Crystal & Case & Theory & Remark & Segregation energy at the most favorable segregation site, referenced to the lowest-energy bulk Ru site (negative means segregation is favorable) [eV] \\
\hline
Co at the Σ7 (21-30)[0001] STGB in hcp Ru & 1.64 solutes per nm² of boundary & PBEsol & the same calculation in r2SCAN missed its lab check & -0.46 \\